Simulation summary

Crystal; Symmetry; Functional; Theoretical smallest valence-to-conduction band separation at the same k-point [eV]
GaTlO2; R32, #155; HSE; 3.50
HgCd2Cl6; P-1; HSE; 4.07